Computed values

| crystal | symmetry | functional | remark | mean atomic volume [Å^3/atom] |
|---|---|---|---|---|
| PtZn2Al | P63/mmc | r²SCAN+SOC | - | 15.4 |
| BaAlIn3 | I4mm | PBEsol | - | 27.4 |
| HfIrCu4 | F-43m | LDA | - | 12.6 |
| FeGa2Te4 | P-42m | LDA | not the ground state | 28.7 |